Simulation summary

## monoclinic CaZnBr4 (space group P2/m, monoclinic)
rev-vdW-DF2 results
mean bond length between the Ca site and its 6 nearest neighbours: 2.867 angstrom

## monoclinic CaZnCl4 (space group P2/m, monoclinic)
PBE+D3(BJ) results
mean bond length between the Ca site and its 6 nearest neighbours: 2.709 angstrom

## monoclinic Ca5ZnO6 (space group P2/m, monoclinic)
r²SCAN results
mean bond length between the Ca site and its 6 nearest neighbours: 2.376 angstrom